Calculated properties

According to RPBE at r²SCAN's lattice, Sn(Si)–C(i) in silicon (charge +1, Cs symmetry, local vibrational mode: the highest of 2) has a harmonic frequency calculated in the 64-atom host supercell with one k-point of 989 1/cm. At the r²SCAN+rVV10 level, the band of the skeletal bend at N bonded to two C and Mo (mixed with the skeletal bend at Mo bonded to three N and O; one mode per cell) at the reacting site after the step O-H* + Mo(NtBu)2(NMe2)2 → O-Mo(NtBu)2(NMe2)* + HNMe2 on α-cristobalite SiO2(101) with 4.9 single silanols per nm² (1.6 nm² cell) (remark: such values missed their lab check in r2SCAN+rVV10; the product may have lower forms) shows a harmonic frequency of 334 1/cm and an ω_harm (D in place of H) of 291 1/cm. At the r2SCAN level, O(i) in 4H-silicon carbide (4H polytype, charge 0, Cs symmetry, local vibrational mode: the only one, an asymmetric C-O-Si stretch) shows a harmonic vibrational frequency of 1264 1/cm, an ω_harm (¹⁶O→¹⁸O at defect O) of 1220 1/cm and a harmonic vibrational frequency with carbon-13 substituted for carbon-12 at a neighbouring site 1.41 Å from the defect's oxygen atom of 1249 1/cm. According to PBEsol at r²SCAN's lattice, B(Si) in β-silicon nitride [P63/m, hexagonal] (charge -1, Cs symmetry, local vibrational mode: the 3rd highest of 3, mostly of atoms other than the defect's B, in a phonon gap) (remark: its lab check passed, but had no case like this; may lie within the host's longitudinal optical band) has a harmonic vibrational frequency of 790 1/cm.